Computed values

With rSCAN, we obtain for WC-type molybdenum phosphide (+1.2% biaxial strain in the (0001) plane) a density of states within about 0.2 eV of the Fermi level of 0.414 states/eV per atom, a mean Fermi velocity of 5.901 10⁵ m/s, an energy relative to the unstrained cell of 5.035 meV/atom and a mean in-plane stress, positive in tension of 4.549 GPa.